Formula & Case & Theory & Remark & Result \\
\hline
amorphous indium gallium zinc oxide with an atomic ratio of In:Ga:Zn = 2:1:2 & O atom (bonded to 1 In and 2 Ga at 1.84 to 2.20 Å), defect-free, quenched sample 5 & LAK on r2SCAN geometries & such values missed their lab check; a learned potential made the glass & quadrupole coupling C_Q of ¹⁷O 5.23 MHz \\
amorphous In-Zn mixed oxide with a molar In-to-Zn ratio of 5:1 & O atom (bonded to 4 In; 3.19 Å from the defect) at interstitial H (charge +1; as a hydroxyl; nearest metals In at 2.6 Å, In at 2.7 Å, In at 2.8 Å, In at 2.9 Å and In at 3.1 Å) & LAK on r2SCAN geometries & such values missed their lab check; a learned potential made the glass & quadrupole coupling C_Q of ¹⁷O 2.10 MHz \\
amorphous Ga-Zn mixed oxide with a molar Ga-to-Zn ratio of 1:1 & O atom (bonded to 1 Ga and 2 Zn; 2.97 Å from the defect) at interstitial H (charge +1; as a hydroxyl; nearest metals Ga at 2.4 Å, Ga at 2.4 Å, Zn at 2.5 Å, Zn at 2.6 Å and Zn at 2.9 Å) & HSE06 on r2SCAN geometries & such values missed their lab check; a learned potential made the glass & quadrupole coupling C_Q of ¹⁷O 3.38 MHz \\
amorphous In-Ga oxide (In:Ga = 1:5) & O atom (bonded to 1 In and 2 Ga; 3.36 Å from the defect) at interstitial H (charge -1; as a hydroxyl; nearest metals Ga at 2.5 Å, Ga at 2.6 Å, Ga at 2.8 Å, Ga at 3.0 Å and Ga at 3.2 Å) & HSE06 on r2SCAN geometries & such values missed their lab check; a learned potential made the glass; metals trap two of the electrons, and in HSE06 such forms are almost never as stable as charge +1; includes a lasting rearrangement of the glass & quadrupole coupling C_Q of ¹⁷O 6.06 MHz \\
amorphous In-Ga mixed oxide with a molar In-to-Ga ratio of 2:1 & O atom (bonded to 3 In and 1 Ga; 2.60 Å from the defect) at an O vacancy holding one H (charge +1; as H on metal; the missing O was bonded to 4 In; nearest metals In at 2.0 Å, In at 2.3 Å, In at 2.4 Å, In at 2.5 Å and In at 3.3 Å) & HSE06 on r2SCAN geometries & such values missed their lab check; a learned potential made the glass; includes a lasting rearrangement of the glass & quadrupole coupling C_Q of ¹⁷O -2.67 MHz \\
amorphous Ga-Zn mixed oxide with a molar Ga-to-Zn ratio of 2:1 & O atom (bonded to 3 Ga; 2.59 Å from the defect) at an O vacancy holding one H (charge +1; as H on metal; the missing O was bonded to 2 Ga and 1 Zn; nearest metals Zn at 1.9 Å, Ga at 2.0 Å, Ga at 2.5 Å, Ga at 3.1 Å and Ga at 3.2 Å) & HSE06 on r2SCAN geometries & such values missed their lab check; a learned potential made the glass & quadrupole coupling C_Q of ¹⁷O 5.91 MHz \\
non-crystalline InGaZnO4 formed by cooling at 3 kelvin per picosecond & O atom (bonded to 2 In and 1 Ga; 3.57 Å from the defect) at interstitial H (charge -1; as a hydroxyl; nearest metals Zn at 2.5 Å, In at 2.6 Å, In at 2.7 Å, In at 2.7 Å and In at 2.7 Å) & LAK on r2SCAN geometries & such values missed their lab check; a learned potential made the glass; metals trap two of the electrons, and in HSE06 such forms are almost never as stable as charge +1; includes a lasting rearrangement of the glass & quadrupole coupling C_Q of ¹⁷O 5.76 MHz \\
amorphous In-Zn mixed oxide with a molar In-to-Zn ratio of 1:3 & O atom (bonded to 1 In and 3 Zn; 3.22 Å from the defect) at an O vacancy holding one H (charge -1; as H on metal; the missing O was bonded to 1 In and 3 Zn; nearest metals In at 1.7 Å, Zn at 1.9 Å, Zn at 2.0 Å, Zn at 2.2 Å and Zn at 3.1 Å) & HSE06 on r2SCAN geometries & such values missed their lab check; a learned potential made the glass; it may ionize in a larger cell; metals trap two of the electrons, and in HSE06 such forms are almost never as stable as charge +1 & quadrupole coupling C_Q of ¹⁷O 3.17 MHz \\
amorphous In-Ga oxide (In:Ga = 1:1) & O atom (bonded to 3 In and 1 Ga; 3.51 Å from the defect) at an O vacancy holding two H (charge +2; as one H on metal and a hydroxyl; the missing O was bonded to 3 Ga; nearest metals Ga at 1.9 Å, Ga at 2.0 Å, Ga at 2.4 Å, In at 3.3 Å and Ga at 3.3 Å) & HSE06 on r2SCAN geometries & such values missed their lab check; a learned potential made the glass; the sign means little, as η is near 1 & quadrupole coupling C_Q of ¹⁷O 1.44 MHz \\
amorphous In-Ga-Zn oxide (In:Ga:Zn = 5:1:3) & O atom (bonded to 3 In; to 4 In without the defect; 3.39 Å from the defect) at interstitial H (charge +1; as a hydroxyl; nearest metals Ga at 2.3 Å, In at 2.5 Å, Ga at 2.8 Å, In at 2.9 Å and Zn at 3.0 Å) & HSE06 on r2SCAN geometries & such values missed their lab check; a learned potential made the glass; includes a lasting rearrangement of the glass & quadrupole coupling C_Q of ¹⁷O 4.69 MHz \\
amorphous Ga-Zn mixed oxide with a molar Ga-to-Zn ratio of 5:1 & O atom (bonded to 3 Ga; 2.76 Å from the defect) (the higher in coupling of 2 such) at an O vacancy holding one H (charge -1; as H on metal; the missing O was bonded to 3 Ga; nearest metals Ga at 1.6 Å, Ga at 2.1 Å, Ga at 2.2 Å, Zn at 3.2 Å and Ga at 3.6 Å) & LAK on r2SCAN geometries & such values missed their lab check; a learned potential made the glass; metals trap two of the electrons & quadrupole coupling C_Q of ¹⁷O 5.56 MHz \\
amorphous Ga-Zn oxide (Ga:Zn = 1:2) & O atom (bonded to 1 Ga and 3 Zn; 3.12 Å from the defect) at an O vacancy with one H 4.0 Å away (charge -1; as H on metal; the missing O was bonded to 1 Ga and 2 Zn; the metals nearest to the vacant site are Zn at 1.4 Å, Zn at 1.7 Å, Ga at 2.1 Å, Ga at 3.1 Å and Zn at 3.2 Å) & LAK on r2SCAN geometries & such values missed their lab check; a learned potential made the glass; metals trap two of the electrons, and in HSE06 such forms are almost never as stable as charge +1 & quadrupole coupling C_Q of ¹⁷O -2.60 MHz \\
amorphous indium gallium zinc oxide with an atomic ratio of In:Ga:Zn = 1:4:1 & O atom (bonded to 1 In, 1 Ga and 1 Zn; 2.68 Å from the defect) at interstitial H (charge -1; as a hydroxyl; nearest metals Ga at 2.4 Å, Ga at 2.7 Å, In at 2.8 Å, In at 3.0 Å and Ga at 3.1 Å) & r²SCAN & such values missed their lab check; a learned potential made the glass; metals trap two of the electrons, and in HSE06 such forms are almost never as stable as charge +1; the sign means little, as η is near 1 & quadrupole coupling C_Q of ¹⁷O -4.59 MHz; field-gradient asymmetry η 0.91 \\
amorphous In-Zn mixed oxide with a molar In-to-Zn ratio of 1:5 & O atom (bonded to 4 Zn; 3.06 Å from the defect) (the higher in coupling of 2 such) at an O vacancy holding one H (charge -1; as H on metal; the missing O was bonded to 2 In and 2 Zn; nearest metals Zn at 1.8 Å, Zn at 2.0 Å, In at 2.3 Å, In at 2.7 Å and Zn at 3.4 Å) & LAK on r2SCAN geometries & such values missed their lab check; a learned potential made the glass; it may ionize in a larger cell; metals trap two of the electrons, and in HSE06 such forms are almost never as stable as charge +1 & quadrupole coupling C_Q of ¹⁷O -0.70 MHz \\
amorphous In-Ga-Zn oxide (In:Ga:Zn = 1:3:2) & O atom (of a hydroxyl; neighbours Ga at 2.05 Å (which has 3 O), Zn at 2.11 Å (4 O), In at 2.34 Å (6 O); H at 0.983 Å; 0.98 Å from the defect) at interstitial H (charge -1; as a hydroxyl; nearest metals Ga at 2.3 Å, Zn at 2.4 Å, Zn at 2.7 Å, In at 2.8 Å and Ga at 2.8 Å) & r²SCAN & such values missed their lab check; a learned potential made the glass; metals trap two of the electrons, and in HSE06 such forms are almost never as stable as charge +1; includes a lasting rearrangement of the glass & quadrupole coupling C_Q of ¹⁷O -5.79 MHz; field-gradient asymmetry η 0.40 \\
amorphous In-Zn mixed oxide with a molar In-to-Zn ratio of 1:1 & O atom (bonded to 1 In and 2 Zn; 2.53 Å from the defect) at an O vacancy with one H 2.0 Å away (charge -1; as H on metal; the missing O was bonded to 1 In and 3 Zn; the metals nearest to the vacant site are In at 1.6 Å, Zn at 1.9 Å, Zn at 2.1 Å, Zn at 2.6 Å and Zn at 3.3 Å) & LAK on r2SCAN geometries & such values missed their lab check; a learned potential made the glass; it may ionize in a larger cell; metals trap two of the electrons, and in HSE06 such forms are almost never as stable as charge +1; the sign means little, as η is near 1 & quadrupole coupling C_Q of ¹⁷O 4.33 MHz \\